Calculated properties

[PBE] S6 Sn1 Zn5 in P3m1, no. 156: energy of formation = -0.69 eV per atom
[rev-vdW-DF2] SnGe3S4 in Pm: energy of formation = -0.44 eV per atom